DFT results

| compound | case | theory | remark | result |
|---|---|---|---|---|
| a bilayer of BiTeCl (Te-Bi-Cl from the bottom) sliding from AbC AcB to AbC BaC stacking | sites lettered from the bottom, anions in capitals | DFT (LDA) | not checked against measurements | lattice constant (fixed at the lone layer's) 4.183 Å; change in the electrostatic potential step (vacuum above minus below) 55.0 mV; switchable 2D polarization (half the magnitude of the change in the vertical dipole per area) 0.243 pC/m; sliding barrier (out of AbC BaC stacking) 29.91 meV per unit cell; sliding barrier per area (out of AbC BaC stacking) 1.974 meV/Å²; sliding barrier (out of AbC AcB stacking) 16.32 meV per unit cell |
| WSSe homobilayer with atomic sequence Se-W-S-S-W-Se from the bottom, on the sliding pathway from AbA BcB to AbA CaC | under a vertical pressure of 1 GPa, sites lettered from the bottom, anions in capitals | DFT (LDA) | not checked against measurements | lattice constant (fixed at the lone layer's) 3.191 Å; change in the electrostatic potential step (vacuum above minus below) 229.7 mV; switchable 2D polarization (half the magnitude of the change in the vertical dipole per area) 1.017 pC/m; sliding barrier 26.57 meV per unit cell; sliding barrier per area 3.013 meV/Å²; peak interlayer shear stress 833 MPa |
| bilayer of GaSe-type Ga2SeTe (Te-Ga-Ga-Se from the bottom) on ZrSe2 sliding from AbC AccA to AbC BaaB stacking | sites lettered from the bottom, anions in capitals, strained to a common lattice | optB86b-vdW | not checked against measurements | lattice constant 3.848 Å |
| bilayer of ZrSSe (Se-Zr-S from the bottom) on ZrSSe (S-Zr-Se from the bottom) sliding from AbC AbC to AbC BcA stacking | sites lettered from the bottom, anions in capitals | DFT (LDA) | not checked against measurements | lattice constant (fixed at the lone layer's) 3.657 Å; sliding barrier (out of AbC AbC stacking) 54.32 meV per unit cell; sliding barrier per area (out of AbC AbC stacking) 4.689 meV/Å²; sliding barrier (out of AbC BcA stacking) 0.99 meV per unit cell; peak interlayer shear stress (out of AbC AbC stacking) 802 MPa |
| ZrSSe(Se-Zr-S)/ZrS<sub>2</sub> on sliding AbC AbC → AbC BcA, ZrSSe on top and its atoms listed from the bottom | sites lettered from the bottom, anions in capitals, strained to a common lattice | DFT (LDA) | not checked against measurements | lattice constant 3.631 Å; change in the electrostatic potential step (vacuum above minus below) 59.4 mV; switchable 2D polarization (half the magnitude of the change in the vertical dipole per area) 0.263 pC/m; sliding barrier (out of AbC AbC stacking) 46.48 meV per unit cell; sliding barrier per area (out of AbC AbC stacking) 4.070 meV/Å²; sliding barrier (out of AbC BcA stacking) 0.73 meV per unit cell |
| 4-layer GaSe with AbbA CaaC AccA CbbC stacking | sites lettered from the bottom, anions in capitals | r2SCAN+rVV10 | - | lattice constant (fixed at the lone layer's) 3.751 Å |
| a bilayer of SnSSe (Se-Sn-S from the bottom) on GaSe sliding from AbbA BaC to AbbA CbA stacking | sites lettered from the bottom, anions in capitals, strained to a common lattice | rev-vdW-DF2 | not checked against measurements | lattice constant 3.771 Å; change in the electrostatic potential step (vacuum above minus below) 25.5 mV; switchable 2D polarization (half the magnitude of the change in the vertical dipole per area) 0.113 pC/m |
| bilayer of GaSe-type GaInS2 (S-Ga-In-S from the bottom) on PtSe2 sliding from AbC AbbA to AbC BccB stacking | sites lettered from the bottom, anions in capitals, strained to a common lattice | r2SCAN+rVV10 | not checked against measurements | lattice constant 3.698 Å; biaxial strain of the PtSe2 layer 0.30 %; biaxial strain of the GaSe-type GaInS2 (S-Ga-In-S from the bottom) layer -0.31 %; magnitude of the electrostatic potential step across a lone GaSe-type GaInS2 layer on this lattice 0.418 V; change in the electrostatic potential step (vacuum above minus below) -82.6 mV; switchable 2D polarization (half the magnitude of the change in the vertical dipole per area) 0.366 pC/m |
| parallel-stacked AlTe bilayer (GaSe structure) along the AbbA BccB → AbbA CaaC sliding path | sites lettered from the bottom, anions in capitals | DFT (LDA) | not checked against measurements | lattice constant (fixed at the lone layer's) 4.025 Å; change in the electrostatic potential step (vacuum above minus below) 57.7 mV; switchable 2D polarization (half the magnitude of the change in the vertical dipole per area) 0.255 pC/m; sliding barrier 18.89 meV per unit cell; sliding barrier per area 1.346 meV/Å²; peak interlayer shear stress 296 MPa |